{"compound": "AcAt3", "system": "(0001) thin film, t ≈ 12 Å, outermost At atoms replaced with Cl", "method": "sX-LDA", "electron affinity χ [eV]": 2.91}
{"compound": "GeP", "system": "2D sheet", "method": "r²SCAN", "electron affinity χ [eV]": 4.32}